{"formula": "ZrInBi", "sg": "I4/mmm", "xc": "r2SCAN+rVV10", "permittivity at 633 nm (ε1)": 4.8, "permittivity at 633 nm (ε2)": 21}
{"formula": "BaCoIrP2", "sg": "I-4m2", "xc": "r2SCAN", "permittivity at 633 nm (ε1)": -0.08, "permittivity at 633 nm (ε2)": 12}
{"formula": "Sc4PdAg2Al", "sg": "R-3m", "xc": "r2SCAN", "permittivity at 633 nm (ε1)": -1.0, "permittivity at 633 nm (ε2)": 12}
{"formula": "Sc4AgAl3", "sg": "P4/mmm", "xc": "r2SCAN", "permittivity at 633 nm (ε1)": -3.4, "permittivity at 633 nm (ε2)": 23}
{"formula": "Y4ZrP5", "sg": "I4/mmm", "xc": "r2SCAN", "permittivity at 633 nm (ε1)": 8.1, "permittivity at 633 nm (ε2)": 11}
{"formula": "Zr4C2PS", "sg": "P-6m2", "xc": "r2SCAN", "permittivity at 633 nm (ε1)": 2.3, "permittivity at 633 nm (ε2)": 12}
{"formula": "CuAg3", "sg": "C2/m", "xc": "r2SCAN", "permittivity at 633 nm (ε1)": -15, "permittivity at 633 nm (ε2)": 2.1}
{"formula": "HfZrC", "sg": "P3m1", "xc": "r2SCAN", "permittivity at 633 nm (ε1)": 1.4, "permittivity at 633 nm (ε2)": 14}
{"formula": "Sc2Rh5AlB2", "sg": "P4/mbm", "xc": "r2SCAN", "permittivity at 633 nm (ε1)": 5.6, "permittivity at 633 nm (ε2)": 19}
{"formula": "Cu3ZnNi4O12", "sg": "Im-3", "xc": "r2SCAN+U", "permittivity at 633 nm (ε1)": 2.1, "permittivity at 633 nm (ε2)": 7.6}
{"formula": "Zr5Ga6", "sg": "Cmmm", "xc": "r2SCAN", "permittivity at 633 nm (ε1)": 2.7, "permittivity at 633 nm (ε2)": 16}
{"formula": "Hf2Rh2In", "sg": "P4/mbm", "xc": "r2SCAN", "permittivity at 633 nm (ε1)": 2.4, "permittivity at 633 nm (ε2)": 14}
{"formula": "Ca8IrGa2", "sg": "C2/m", "xc": "r2SCAN", "permittivity at 633 nm (ε1)": -4.3, "permittivity at 633 nm (ε2)": 16}
{"formula": "CaRhAu", "sg": "Imma", "xc": "r2SCAN", "permittivity at 633 nm (ε1)": -6.5, "permittivity at 633 nm (ε2)": 18}
{"formula": "W5Mo4", "sg": "C2/m", "xc": "r2SCAN", "permittivity at 633 nm (ε1)": 4.8, "permittivity at 633 nm (ε2)": 30}
{"formula": "CaZn10Al2", "sg": "Fmmm", "xc": "r2SCAN", "permittivity at 633 nm (ε1)": -22, "permittivity at 633 nm (ε2)": 40}
{"formula": "TiFeRuRh", "sg": "F-43m", "xc": "r2SCAN", "permittivity at 633 nm (ε1)": 15, "permittivity at 633 nm (ε2)": 37}
{"formula": "LaSc5Ir4", "sg": "P4/mmm", "xc": "r2SCAN", "permittivity at 633 nm (ε1)": -7.8, "permittivity at 633 nm (ε2)": 16}
{"formula": "Ag2Au9Zn", "sg": "P4/mmm", "xc": "r2SCAN", "permittivity at 633 nm (ε1)": -14, "permittivity at 633 nm (ε2)": 3.3}
{"formula": "MgRhGa", "sg": "P-62m", "xc": "r2SCAN", "permittivity at 633 nm (ε1)": -11, "permittivity at 633 nm (ε2)": 18}
{"formula": "La6GeAs3S2", "sg": "C2/m", "xc": "r2SCAN+rVV10", "permittivity at 633 nm (ε1)": 6.7, "permittivity at 633 nm (ε2)": 5.7}
{"formula": "TaCoRu", "sg": "P63/mmc", "xc": "r2SCAN", "permittivity at 633 nm (ε1)": 13, "permittivity at 633 nm (ε2)": 31}
{"formula": "HfTiNb", "sg": "C2/m", "xc": "r2SCAN", "permittivity at 633 nm (ε1)": -4.4, "permittivity at 633 nm (ε2)": 19}
{"formula": "Y2TiRuSi2", "sg": "P-4m2", "xc": "r2SCAN", "permittivity at 633 nm (ε1)": -1.2, "permittivity at 633 nm (ε2)": 18}
{"formula": "La2PtSe", "sg": "P63/mmc", "xc": "r2SCAN+rVV10", "permittivity at 633 nm (ε1)": 2.4, "permittivity at 633 nm (ε2)": 6.4}
{"formula": "LiLaMg2Ge2", "sg": "P-3m1", "xc": "r2SCAN", "permittivity at 633 nm (ε1)": 12, "permittivity at 633 nm (ε2)": 18}
{"formula": "Ca2Rh4InSn3", "sg": "P-4m2", "xc": "r2SCAN", "permittivity at 633 nm (ε1)": -7.7, "permittivity at 633 nm (ε2)": 14}
{"formula": "YIrP", "sg": "P63/mmc", "xc": "r2SCAN", "permittivity at 633 nm (ε1)": -2.5, "permittivity at 633 nm (ε2)": 9.4}
{"formula": "Mg6RhIn2", "sg": "P-62m", "xc": "r2SCAN", "permittivity at 633 nm (ε1)": -18, "permittivity at 633 nm (ε2)": 24}
{"formula": "ScMg3Au12", "sg": "P4/mmm", "xc": "r2SCAN", "permittivity at 633 nm (ε1)": -13, "permittivity at 633 nm (ε2)": 9.0}
{"formula": "Cr2MnFe", "sg": "F-43m", "xc": "r2SCAN", "permittivity at 633 nm (ε1)": 18, "permittivity at 633 nm (ε2)": 22}
{"formula": "Ba3Pt2Sn3", "sg": "Cmcm", "xc": "r2SCAN", "permittivity at 633 nm (ε1)": 2.2, "permittivity at 633 nm (ε2)": 11}